DFT results

compound, system, functional, remark, ionization energy from the bulk VBM averaged over both surfaces [eV]
a free-standing (100) film of 6 cation layers cut from antipolar orthorhombic (Pbca) HfO2, "indexed on a 10.0 × 5.2 × 5.0 Å cell, with 2 × (O replaced by NH) on each face per 26 Å² cell", r2SCAN+rVV10, the same calculation in HSE06 missed its lab check; sensitive to the arrangement of H; the k-mesh can miss a band edge, 6.34
"t-ZrO2 (112) slab in vacuum (P42/nmc, 8 cation layers)", "indexing cell: 3.6 × 3.6 × 5.2 Å, adsorbate: O (as peroxide), coverage per face: 3 O per 37 Å² cell", one-shot HSE06 on r2SCAN+rVV10 orbitals and geometries, this method missed its lab check; the k-mesh can miss a band edge, 9.43